α-cristobalite SiO2(101) with 4.9 single silanols per nm², band of the antisymmetric Si-O stretch of O bonded to two Si (one mode per cell) at the reacting site after the step O-SiMe3* + SiCl4 → O-SiCl3* + SiMe3Cl (earlier: SiMe3(NMe2) binds at O-H and loses NMe2 as HNMe2), 1.6 nm² cell | PBEsol (remark: not checked against measurements; the product may have lower forms; rough, from few k-points) | integrated IR absorption intensity per cell, summed over both in-plane polarisations: 19 km/mol
bare Mo(110), band of the antisymmetric Mo-O stretch of O bonded to C and three Mo (one mode per cell) at the reacting site before the step OMe* → O* + CH3* (earlier: OMe is adsorbed alone), 1.1 nm² cell | PBEsol (remark: not checked against measurements) | IR band intensity per simulation cell (electric field along the surface normal): 0.0 km/mol
Si(001)-2×1 surface without adsorbates, band of the bend of SiH bonded to Ge and two Si (2 modes per cell) at the reacting site after the step SiHCl3(g) → SiCl3* + H* (at the two atoms of one dimer (bare Si and bare Ge)), simulation cell of 2.4 nm² | PBEsol (remark: not checked against measurements; the product may have lower forms; rough, from few k-points) | integrated IR absorption intensity per cell, summed over both in-plane polarisations: 510 km/mol
β-Si3N4(0001) with 6.0 NH2 and 6.0 NH per nm², band of the Si-N stretch of NH2 bonded to Si (the higher in wavenumber of 2 such; 2 modes per cell) at the reacting site after the step N-H* + Hf(NEtMe)4 → N-Hf(NEtMe)3* + HNEtMe, 1.5 nm² cell | PBEsol (remark: not checked against measurements; the product may have lower forms) | IR band intensity per simulation cell (electric field along the surface normal): 16 km/mol